First-principles data

Q: What does B2GP-PLYP-D3(BJ)//ωB97X-D3(BJ) give for vapor-phase TiCl3(NSi2H6) splitting into neutral TiCl3 and NSi2H6 fragments (remark: not checked against measurements)?
A: The bond dissociation energy at 0 K is 4.12 eV.

Q: What does ωB97M-V//ωB97X-D3(BJ) give for the gas-phase dissociation ScCl2(SMe) → ScCl2 + SMe (remark: not checked against measurements; unsure, as CCSD(T) disagrees)?
A: The bond dissociation energy at 0 K is 3.61 eV.

Task: estimate the r2SCAN-D4//ωB97X-D3(BJ) result for the gas-phase dissociation Nb(OMe) → Nb + OCH3 (remark: not checked against measurements).
Answer: bond dissociation energy at 0 K 4.07 eV

Q: What does r2SCAN-D4//ωB97X-D3(BJ) give for the gas-phase dissociation AlMe2(OH2) → AlMe(OH2) + CH3 (remark: not checked against measurements)?
A: The bond dissociation energy at 0 K is 2.22 eV.

Q: What does r2SCAN-D4//ωB97X-D3(BJ) give for the gas-phase dissociation Al(NEtMe)3 → Al(NEtMe)2 + NEtMe (remark: not checked against measurements)?
A: The bond dissociation energy at 0 K is 3.59 eV.

Q: What does ωB97M-V//ωB97X-D3(BJ) give for the gas-phase dissociation WOCl4(NHMe2) → WOCl4 + HNMe2 (remark: not checked against measurements)?
A: The bond dissociation energy at 0 K is 1.09 eV.

Q: What does B2GP-PLYP-D3(BJ)//ωB97X-D3(BJ) give for the gas-phase dissociation Co(CO)(NO)(PF3) → Co(NO)(PF3) + CO (remark: not checked against measurements)?
A: The bond dissociation energy at 0 K is 1.59 eV.

Q: What does ωB97M-V//ωB97X-D3(BJ) give for the gas-phase dissociation IrCp(CO)(py) → IrCp(py) + CO (py: pyridine) (remark: not checked against measurements; far from the other functionals)?
A: The bond dissociation energy at 0 K is 1.01 eV.

Task: estimate the B2GP-PLYP-D3(BJ)//ωB97X-D3(BJ) result for Cl atom loss from gaseous MoHCl3 to form MoHCl2 (remark: not checked against measurements).
Answer: bond dissociation energy at 0 K 3.96 eV

Q: What does B2GP-PLYP-D3(BJ)//ωB97X-D3(BJ) give for the gas-phase dissociation Rh(CO)(PMe3) → Rh(CO) + PMe3 (remark: not checked against measurements)?
A: The bond dissociation energy at 0 K is 1.99 eV.

Q: What does PBE0-D3(BJ)//ωB97X-D3(BJ) give for the gas-phase dissociation GeMe2(OH)2 → GeMe(OH)2 + CH3 (remark: not checked against measurements)?
A: The bond dissociation energy at 0 K is 3.32 eV.

Q: What does r2SCAN-D4//ωB97X-D3(BJ) give for the gas-phase dissociation MoCp(allyl)(CO)2 → MoCp(CO)2 + allyl (remark: not checked against measurements)?
A: The bond dissociation energy at 0 K is 3.20 eV.